DFT results

When monoclinic Zn3AgAl2 in Pm is calculated with PBEsol+D3(BJ) (remark: doubtful: it includes the strain energy of another functional's geometry), the energy of mixing from Ag2Al and Zn2Al in the Cmcm structure is -1.412 meV/atom.
We ran PBEsol+D3(BJ) on monoclinic Zn3Ag5Al4 in Cm (remark: doubtful: it includes the strain energy of another functional's geometry) and found that its energy of mixing from Ag2Al and Zn2Al in the Cmcm structure is -37.41 meV/atom.